First-principles data

| compound | case | method | remark | deformation energy of the surface [eV] | adsorbate distortion energy [eV] | interaction term of the adsorption energy, with adsorbate and surface in their deformed geometries [eV] | Ec^nl contribution to E_ads [eV] |
|---|---|---|---|---|---|---|---|
| RuCpEt(CO)2 adsorbed on α-cristobalite SiO2(101) with 2.4 OSiMe3 and 2.4 OH per nm² | intact molecule, surface coverage 0.61 nm^-2 | r2SCAN+rVV10 | one of several forms of this termination | 0.13 | 0.02 | -0.71 | -0.44 |